First-principles data

According to r2SCAN+rVV10, ordered PaSb0.5As0.5 [R-3m] has a volume per atom of 26.3 Å³ per atom.